DFT results

According to r²SCAN+rVV10, rock salt lead(II) telluride (311) (Fm-3m) has a surface energy σ of 0.5 J m-2.
According to r²SCAN+rVV10, MgSnP2 (I-42d) has a κ_lat along the a axis at room temperature from the phonon Boltzmann equation in r2SCAN of 17.92 W/(m K), a κ_L along b at room temperature (r2SCAN, phonon BTE) of 17.92 W/(m K), a c-axis κ_lat at room temperature from first-principles Boltzmann transport (r²SCAN) of 20.27 W/(m K), a phonon mean free path at which the normalized cumulative κ_L reaches 0.5 (BTE with r2SCAN, T = 300 K) of 240.9 nm, an isotopically pure average lattice thermal conductivity at room temperature (r2SCAN, BTE) of 19.73 W/(m K) and a Γ_4ph/Γ_total of heat-carrying phonons at room temperature (r2SCAN, BTE) of 8.0 %.
According to r2SCAN, Ti4Mn3Rh (Pmmm) has an average interband ε_2 from 800 to 2500 nm of 39.7, an average 700–1350 nm optical absorption per particle volume for a small spherical nanoparticle in water of 4.4 μm² per μm³ and an average 400–700 nm optical absorption per particle volume for a small spherical nanoparticle in water of 10.7 μm² per μm³.
According to r2SCAN, Pd4Au5 (411) (I4/mmm) has a vacuum work function of 5.2 eV.
At the r²SCAN+rVV10 level, Cu4HfTe4 (I-42m) shows a crystal density of 7.18 g cm⁻³, an E_compound − E_competing phases of 51 meV/atom and a crystal binding energy relative to isolated atoms of 4.02 eV/atom.
According to linear response in PBEsol, AsTe2Se6 (C2/m) has an electron-phonon mass enhancement parameter λ of 0.57.
At the r²SCAN with spin-orbit coupling level, PbSn3Se4 (Pm) shows a r2SCAN spin splitting at the valence band maximum of 42 meV, a CB-edge spin splitting Δ_c from r2SCAN of 212 meV and a r2SCAN VBM valley splitting of 0.000 meV.
At the r²SCANh level, BaTi2Nb2O6 (P4/mmm) shows a crystal density of 6.24 g cm⁻³ and an E_compound − E_competing phases of 24 meV/atom.
According to r²SCAN+U, MnCrF5 (C2/c) (remark: without scattering by spins) has a BTE-calculated LTC along the a axis at room temperature using r2SCAN+U of 2.60 W/(m K), a lattice contribution to the thermal conductivity along b at room temperature (Peierls–Boltzmann equation, r2SCAN with a Hubbard U correction) of 1.30 W/(m K), a lattice thermal conductivity along the c axis at room temperature (BTE, r2SCAN+U) of 2.14 W/(m K), a lattice thermal conductivity along the most conductive direction at room temperature (BTE, r2SCAN+U) of 2.67 W/(m K) and a directionally averaged isotopically pure lattice thermal conductivity κ_lat at room temperature from the Boltzmann transport equation with r²SCAN+U of 2.04 W/(m K).
At the HSE06 level, Mg2Ge2As3P (C2) shows an average volume per atom of 24 Å3/atom.
According to r2SCAN, Ca3MgO (Pm-3m) has an enthalpy of formation of -1.2 eV/atom.
At the r2SCAN level, Ca3AuN (Pm-3m) shows an enthalpy of formation of -0.9 eV/atom.
At the r2SCAN level, PrMgPt (P-62m) (remark: 4f moments left out) shows a net magnetic moment μ of 0.0 μB per atom.
At the HSE06 level, Ag4CuBr5 (R3m) (remark: with a line 94% as strong at 114 cm⁻¹) shows a position of the strongest IR peak (HSE06) of 103 cm-1.
According to r2SCAN, antiperovskite Ca3SnO (Pm-3m) has a r2SCAN Boltzmann-transport lattice thermal conductivity κ_l along the best-conducting direction at room temperature of 6.97 W/(m K).
At the r2SCAN level, Cs2NdP5O15 (Cc) shows an electronic part of the relative permittivity at the r²SCAN level of 2.61.
According to r²SCAN+rVV10, Pd13Ge2 (P-1) has an average volume per atom of 15 Å3/atom.
According to r2SCAN, YAlGeO5 (Pbam) has an average volume per atom of 11 Å3/atom.
According to the Boltzmann equation for a metal (r²SCAN, scaled by Ziman's formula, with PBEsol's spin-orbit correction), La3SbO (Pm-3m) has an electron-phonon resistivity at 77 K in the Ziman approximation of 11.70 uOhm cm.
At the perturbation theory (r²SCAN) level, ordered Sn0.5Ge0.5O2 (Cmmm) shows a high-frequency dielectric constant used as input to AMSET of 4.1.
According to HSE06, La2Sn2O7 (Fd-3m) has a lattice thermal conductivity along the a axis at room temperature from the Boltzmann transport equation with HSE06 of 6.54 W/(m K), a lattice contribution to the thermal conductivity along b at room temperature (Boltzmann transport, HSE06 hybrid functional) of 6.54 W/(m K), a c-axis lattice thermal conductivity at room temperature from the Boltzmann transport equation with HSE06 of 6.54 W/(m K), a phonon mean free path at which the normalized cumulative κ_L reaches 0.5 (BTE with HSE06, T = 300 K) of 113.3 nm, a direction-averaged LTC in the isotopically pure limit at room temperature (phonon BTE at the HSE06 level) of 6.58 W/(m K) and a fractional four-phonon scattering rate Γ_4/Γ_tot of heat-carrying phonons at room temperature from the HSE06 Boltzmann transport equation (BTE) of 5.9 %.
At the r2SCAN level, inverse spinel magnesium orthostannate (Imma) shows a bulk modulus B_0 of 147 GPa.
At the r2SCAN level, sulvanite-type copper vanadium selenide shows a crystal density of 5.32 g cm⁻³, an E_compound − E_competing phases of -124 meV/atom and a crystal binding energy relative to isolated atoms of 3.88 eV/atom.
At the DD-r²SCANH with spin-orbit coupling level, Sr2Ca2Bi2O (I4/mmm) shows an E_g^dir − E_g (DD-r2SCANH) of 0.13 eV.
At the r2SCAN level, V6RhCu (201) (Pm-3) shows a surface energy σ of 3.0 J m-2.
At the G0W0 with spin-orbit coupling level, CaReN3 (C2/c) shows a calculated band gap of 3.1 eV.
At the r2SCAN level, Ti2Mo3 (I4/mmm) shows a crystal density of 8.11 g cm⁻³, an E_compound − E_competing phases of 49 meV/atom, a crystal binding energy relative to isolated atoms of 5.32 eV/atom and an electronic DOS g(E_F) of 1.28 per eV per atom.
According to r2SCAN, Hf4ZrN6 (001) (Cmcm) has a surface energy σ of 1.6 J m-2.
At the r²SCAN+rVV10 level, CdBeSe2 (I-42d) (temperature: 300) shows a c-axis κ_lat at room temperature from first-principles Boltzmann transport (r²SCAN) of 6.31 W/(m K).
At the r2SCAN level, Hf2ZrO (010) (Cc) shows a surface energy σ of 2.0 J m-2.
At the phonons alone in r²SCAN, at 300 K level, SrZn5 (P6/mmm) shows an electron mean free path λ at room temperature (r2SCAN) of 8.8 nm.
According to r²SCAN+rVV10, Ca2BiF (001) (P4/nmm) has an ionization potential (IP) of 3.3 eV.